| compound | space group | system | theory | remark | result |
|---|---|---|---|---|---|
| cubic IrAl | Pm-3m | migration of the oxygen interstitial, exposed to H2O and H2 at 1 bar each, extrapolated from infinite dilution, ignoring compound formation | PBEsol + harmonic transition-state theory on rescaled r²SCAN geometries and vibrations | not checked against measurements; the real crystal is probably full of vacancies, unlike this ideal one | log10 P (permeability in atoms/m/s, T = 100 °C) -28.0; log10 P (permeability in atoms/m/s, T = 400 °C) -6.4; log10 P (permeability in atoms/m/s, T = 800 °C) 3.7 |
| cubic TiC | Fm-3m | migration of the hydrogen interstitial, tunneling neglected, 1 bar H2, assuming a dilute solution and no compound formation | RPBE + harmonic transition-state theory on rescaled r²SCAN geometries and vibrations | not checked against measurements | log10 P (permeability in atoms/m/s, T = 100 °C) -1.1; log10 P (permeability in atoms/m/s, T = 400 °C) 8.1; log10 P (permeability in atoms/m/s, T = 800 °C) 12.4 |
| cubic Ni | Fm-3m | migration of the nitrogen interstitial, ferromagnetic, 1 bar N2, assuming a dilute solution and no compound formation | r²SCAN + harmonic transition-state theory on rescaled RPBE geometries and vibrations | the same calculation in RPBE missed its lab check on diffusivities; this functional tends to overestimate metals' moments | log10 P (permeability in atoms/m/s, T = 100 °C) -15.0; log10 P (permeability in atoms/m/s, T = 400 °C) -0.2; log10 P (permeability in atoms/m/s, T = 800 °C) 6.7 |
| hexagonal Pd2Si | P-62m | migration of the hydrogen interstitial, quantum tunneling not included, direction of highest diffusivity, lying in the (001) plane, H2 pressure of 1 bar, extrapolated from the dilute limit neglecting compound formation | r²SCAN+rVV10 + harmonic transition-state theory on rescaled r²SCAN geometries and vibrations | not checked against measurements | log10 P (permeability in atoms/m/s, T = 100 °C) 7.7; log10 P (permeability in atoms/m/s, T = 400 °C) 12.7; log10 P (permeability in atoms/m/s, T = 800 °C) 15.1 |
| cubic TiN | Fm-3m | migration of the iodine interstitial, at rest I takes a site of N and pushes that atom out, under 1 bar each of HI and H2, as if the solution stayed dilute and no compound formed | PBEsol + harmonic transition-state theory on rescaled r²SCAN geometries and vibrations | not checked against measurements; the small cell strains the interstitial, raising its energy; the small cell strains the saddle, raising its energy; a lower path may have been missed | log10 P (permeability in atoms/m/s, T = 100 °C) -230.8; log10 P (permeability in atoms/m/s, T = 400 °C) -120.3; log10 P (permeability in atoms/m/s, T = 800 °C) -69.0 |
| Pd | Fm-3m | C migration by the interstitial mechanism, under 1 bar each of CH4 and H2, as if the solution stayed dilute and no compound formed | RPBE + harmonic transition-state theory on rescaled r²SCAN geometries and vibrations | the same calculation in r2SCAN missed its lab check on diffusivities; run without spin, though r2SCAN would give the crystal moments; beyond the dilute limit, so only a formal value | log10 P (permeability in atoms/m/s, T = 800 °C) 15.9 |
| Al3Sc | Pm-3m | Ar migration by the interstitial mechanism, at rest Ar takes a site of Al and pushes that atom out, under 1 bar of Ar, as if the solution stayed dilute and no compound formed | PBEsol + harmonic transition-state theory on rescaled r²SCAN geometries and vibrations | not checked against measurements; the small cell strains the interstitial, raising its energy | log10 P (permeability in atoms/m/s, T = 100 °C) -109.9; log10 P (permeability in atoms/m/s, T = 400 °C) -53.9; log10 P (permeability in atoms/m/s, T = 800 °C) -27.8 |
| orthorhombic NiSi | Pnma | migration of the nitrogen interstitial, fastest direction: [100], at 1 bar NH3 and 1 bar H2, dilute limit, compound formation neglected | r²SCAN + harmonic transition-state theory | not checked against measurements; one hop wasn't confirmed by a DFT saddle, so a barrier may be higher; reaching this path from the most stable site may cost more | log10 P (permeability in atoms/m/s, T = 100 °C) -22.9; log10 P (permeability in atoms/m/s, T = 400 °C) -2.5; log10 P (permeability in atoms/m/s, T = 800 °C) 7.2 |
| cubic Mo | Im-3m | migration of the boron interstitial, exposed to B2H6 and H2 at 1 bar each, extrapolated from infinite dilution, ignoring compound formation | PBEsol + harmonic transition-state theory on rescaled r²SCAN geometries and vibrations | the same calculation in r2SCAN missed its lab check on diffusivities; beyond the dilute limit, so only a formal value | log10 P (permeability in atoms/m/s, T = 800 °C) 14.8 |
| cubic OsAl | Pm-3m | migration of the chlorine interstitial, exposed to Cl2 at 1 bar, extrapolated from infinite dilution, ignoring compound formation | r²SCAN + harmonic transition-state theory | not checked against measurements; the small cell strains the saddle, raising its energy; the barrier differs much at the rougher settings that chose the path | log10 P (permeability in atoms/m/s, T = 100 °C) -77.7; log10 P (permeability in atoms/m/s, T = 400 °C) -35.2; log10 P (permeability in atoms/m/s, T = 800 °C) -15.4 |
| orthorhombic Ni2Si | Pnma | migration of the fluorine interstitial, along the fastest direction [010], p(F2) = 1 bar, assuming a dilute solution and no compound formation | RPBE + harmonic transition-state theory on rescaled r²SCAN geometries and vibrations | not checked against measurements | log10 P (permeability in atoms/m/s, T = 100 °C) -3.5; log10 P (permeability in atoms/m/s, T = 400 °C) 5.9; log10 P (permeability in atoms/m/s, T = 800 °C) 10.3 |
| cubic W | Im-3m | migration of the boron interstitial, exposed to B2H6 and H2 at 1 bar each, extrapolated from infinite dilution, ignoring compound formation | r²SCAN+rVV10 + harmonic transition-state theory on rescaled r²SCAN geometries and vibrations | the same calculation in r2SCAN missed its lab check on diffusivities | log10 P (permeability in atoms/m/s, T = 100 °C) -24.5; log10 P (permeability in atoms/m/s, T = 400 °C) -1.2; log10 P (permeability in atoms/m/s, T = 800 °C) 9.6 |
| orthorhombic TiSi2 | Fddd | migration of the bromine interstitial, resting state: Br_Si + kicked-out Si, ∥ [001] (fastest direction), cell setting a ≤ b ≤ c, 1 bar Br2 atmosphere, hypothetical dilute solution without compound formation | PBEsol + harmonic transition-state theory on rescaled r²SCAN geometries and vibrations | not checked against measurements; the small cell strains the saddle, raising its energy | log10 P (permeability in atoms/m/s, T = 100 °C) -64.7; log10 P (permeability in atoms/m/s, T = 400 °C) -28.2; log10 P (permeability in atoms/m/s, T = 800 °C) -11.2 |
| cubic Ir | Fm-3m | migration of the sulfur interstitial, exposed to H2S and H2 at 1 bar each, extrapolated from infinite dilution, ignoring compound formation | r²SCAN+rVV10 + harmonic transition-state theory on rescaled r²SCAN geometries and vibrations | not checked against measurements; the small cell strains the interstitial, raising its energy; the small cell strains the saddle, raising its energy | log10 P (permeability in atoms/m/s, T = 100 °C) -76.1; log10 P (permeability in atoms/m/s, T = 400 °C) -33.5; log10 P (permeability in atoms/m/s, T = 800 °C) -13.6 |
| tetragonal NbAl3 | I4/mmm | migration of the fluorine interstitial, fast-diffusion direction, which lies in the (001) plane, HF/H2 atmosphere at 1 bar per gas, dilute-limit model excluding compound formation | RPBE + harmonic transition-state theory on rescaled r²SCAN geometries and vibrations | not checked against measurements; a lower path may have been missed; the barrier differs much at the rougher settings that chose the path | log10 P (permeability in atoms/m/s, T = 100 °C) -19.4; log10 P (permeability in atoms/m/s, T = 400 °C) -2.8; log10 P (permeability in atoms/m/s, T = 800 °C) 5.0 |
| cubic AuAl2 | Fm-3m | migration of the nitrogen interstitial, exposed to NH3 and H2 at 1 bar each, extrapolated from infinite dilution, ignoring compound formation | RPBE + harmonic transition-state theory on rescaled r²SCAN geometries and vibrations | not checked against measurements | log10 P (permeability in atoms/m/s, T = 100 °C) -10.0; log10 P (permeability in atoms/m/s, T = 400 °C) 5.2; log10 P (permeability in atoms/m/s, T = 800 °C) 12.4 |
| hexagonal Ti | P63/mmc | migration of the boron interstitial, fast-diffusion direction, which lies in the (001) plane, B2H6/H2 atmosphere at 1 bar per gas, dilute-limit model excluding compound formation | r²SCAN+rVV10 + harmonic transition-state theory on rescaled r²SCAN geometries and vibrations | the same calculation in r2SCAN missed its lab check on diffusivities; beyond the dilute limit, so only a formal value | log10 P (permeability in atoms/m/s, T = 100 °C) 18.6; log10 P (permeability in atoms/m/s, T = 400 °C) 22.9; log10 P (permeability in atoms/m/s, T = 800 °C) 25.0 |
| hexagonal Ti2AlC | P63/mmc | migration of the hydrogen interstitial, quantum tunneling not included, direction of highest diffusivity, lying in the (001) plane, H2 pressure of 1 bar, extrapolated from the dilute limit neglecting compound formation | r²SCAN + harmonic transition-state theory | not checked against measurements | log10 P (permeability in atoms/m/s, T = 800 °C) 18.5 |
| tetragonal TiAl3 | I4/mmm | migration of the carbon interstitial, direction of maximum diffusivity, only weakly anisotropic, in 1 bar CH4 + 1 bar H2, extrapolated from the dilute limit ignoring compound formation | PBEsol + harmonic transition-state theory on rescaled r²SCAN geometries and vibrations | not checked against measurements | log10 P (permeability in atoms/m/s, T = 100 °C) -18.3; log10 P (permeability in atoms/m/s, T = 400 °C) 2.4 |
| NiAl | Pm-3m | B migration by the interstitial mechanism, under 1 bar each of B2H6 and H2, as if the solution stayed dilute and no compound formed | RPBE + harmonic transition-state theory on rescaled r²SCAN geometries and vibrations | not checked against measurements; one hop wasn't confirmed by a DFT saddle, so a barrier may be higher; a lower path may have been missed | log10 P (permeability in atoms/m/s, T = 100 °C) -10.2; log10 P (permeability in atoms/m/s, T = 400 °C) 6.3; log10 P (permeability in atoms/m/s, T = 800 °C) 14.1 |
| hexagonal Ru | P63/mmc | migration of the chlorine interstitial, fast-diffusion direction, little anisotropy, 1 bar Cl2 atmosphere, dilute-limit model excluding compound formation | r²SCAN+rVV10 + harmonic transition-state theory on rescaled r²SCAN geometries and vibrations | not checked against measurements; the small cell strains the interstitial, raising its energy; the small cell strains the saddle, raising its energy | log10 P (permeability in atoms/m/s, T = 100 °C) -86.4; log10 P (permeability in atoms/m/s, T = 400 °C) -40.1; log10 P (permeability in atoms/m/s, T = 800 °C) -18.6 |
| TaN | P-62m | O migration by the interstitial mechanism, on the way O takes a site of N and pushes that atom out, in the fastest direction, along [001], under 1 bar of O2, as if the solution stayed dilute and no compound formed | PBEsol + harmonic transition-state theory on rescaled r²SCAN geometries and vibrations | not checked against measurements; a lower path may have been missed; beyond the dilute limit, so only a formal value | log10 P (permeability in atoms/m/s, T = 100 °C) -16.8; log10 P (permeability in atoms/m/s, T = 400 °C) -1.1; log10 P (permeability in atoms/m/s, T = 800 °C) 6.2 |
| cubic Ta | Im-3m | migration of the fluorine interstitial, exposed to F2 at 1 bar, extrapolated from infinite dilution, ignoring compound formation | r²SCAN+rVV10 + harmonic transition-state theory on rescaled r²SCAN geometries and vibrations | not checked against measurements; beyond the dilute limit, so only a formal value | log10 P (permeability in atoms/m/s, T = 100 °C) 36.9; log10 P (permeability in atoms/m/s, T = 400 °C) 28.5; log10 P (permeability in atoms/m/s, T = 800 °C) 24.6 |
| orthorhombic TiSi | Pnma | migration of the carbon interstitial, fastest direction: [010], at 1 bar CH4 and 1 bar H2, dilute limit, compound formation neglected | PBEsol + harmonic transition-state theory on rescaled r²SCAN geometries and vibrations | not checked against measurements; reaching this path from the most stable site may cost more | log10 P (permeability in atoms/m/s, T = 100 °C) -27.1; log10 P (permeability in atoms/m/s, T = 400 °C) -2.8; log10 P (permeability in atoms/m/s, T = 800 °C) 8.7 |
| cubic Ni3Al | Pm-3m | migration of the hydrogen interstitial, tunneling neglected, 1 bar H2, assuming a dilute solution and no compound formation | RPBE + harmonic transition-state theory on rescaled r²SCAN geometries and vibrations | not checked against measurements; run without spin, though r2SCAN would give the crystal moments; beyond the dilute limit, so only a formal value | log10 P (permeability in atoms/m/s, T = 100 °C) 8.8; log10 P (permeability in atoms/m/s, T = 400 °C) 13.7 |
| RuTi | Pm-3m | H migration by the interstitial mechanism, no tunneling, under 1 bar of H2, as if the solution stayed dilute and no compound formed | RPBE + harmonic transition-state theory on rescaled r²SCAN geometries and vibrations | not checked against measurements | log10 P (permeability in atoms/m/s, T = 100 °C) 6.2; log10 P (permeability in atoms/m/s, T = 400 °C) 12.1; log10 P (permeability in atoms/m/s, T = 800 °C) 14.9 |
| ZrN | Fm-3m | C migration by the interstitial mechanism, at rest C takes a site of N and pushes that atom out, under 1 bar each of CH4 and H2, as if the solution stayed dilute and no compound formed | r²SCAN+rVV10 + harmonic transition-state theory on rescaled r²SCAN geometries and vibrations | not checked against measurements | log10 P (permeability in atoms/m/s, T = 100 °C) -67.7; log10 P (permeability in atoms/m/s, T = 400 °C) -25.1; log10 P (permeability in atoms/m/s, T = 800 °C) -5.1 |
| RhAl | Pm-3m | Cl migration by the interstitial mechanism, under 1 bar each of HCl and H2, as if the solution stayed dilute and no compound formed | PBEsol + harmonic transition-state theory on rescaled r²SCAN geometries and vibrations | not checked against measurements; the small cell strains the interstitial, raising its energy; the small cell strains the saddle, raising its energy | log10 P (permeability in atoms/m/s, T = 100 °C) -90.9; log10 P (permeability in atoms/m/s, T = 400 °C) -42.7; log10 P (permeability in atoms/m/s, T = 800 °C) -20.2 |
| cubic Rh | Fm-3m | migration of the phosphorus interstitial, exposed to P2 at 1 bar, extrapolated from infinite dilution, ignoring compound formation | PBEsol + harmonic transition-state theory on rescaled r²SCAN geometries and vibrations | not checked against measurements; the small cell strains the saddle, raising its energy | log10 P (permeability in atoms/m/s, T = 100 °C) -10.9; log10 P (permeability in atoms/m/s, T = 400 °C) 1.8; log10 P (permeability in atoms/m/s, T = 800 °C) 7.7 |
| cubic HfN | Fm-3m | migration of the fluorine interstitial, exposed to F2 at 1 bar, extrapolated from infinite dilution, ignoring compound formation | RPBE + harmonic transition-state theory on rescaled r²SCAN geometries and vibrations | not checked against measurements | log10 P (permeability in atoms/m/s, T = 100 °C) -13.9; log10 P (permeability in atoms/m/s, T = 400 °C) 0.2; log10 P (permeability in atoms/m/s, T = 800 °C) 6.8 |
| tetragonal IrO2 | P42/mnm | migration of the hydrogen interstitial, tunneling neglected, along the fastest direction [001], p(H2) = 1 bar, assuming a dilute solution and no compound formation | PBEsol + harmonic transition-state theory on rescaled r²SCAN geometries and vibrations | not checked against measurements | log10 P (permeability in atoms/m/s, T = 100 °C) 7.2; log10 P (permeability in atoms/m/s, T = 400 °C) 12.7; log10 P (permeability in atoms/m/s, T = 800 °C) 15.3 |
| cubic RuSi | Pm-3m | migration of the sulfur interstitial, exposed to H2S and H2 at 1 bar each, extrapolated from infinite dilution, ignoring compound formation | r²SCAN + harmonic transition-state theory | not checked against measurements; the small cell strains the interstitial, raising its energy; the small cell strains the saddle, raising its energy | log10 P (permeability in atoms/m/s, T = 100 °C) -88.0; log10 P (permeability in atoms/m/s, T = 400 °C) -40.0; log10 P (permeability in atoms/m/s, T = 800 °C) -17.6 |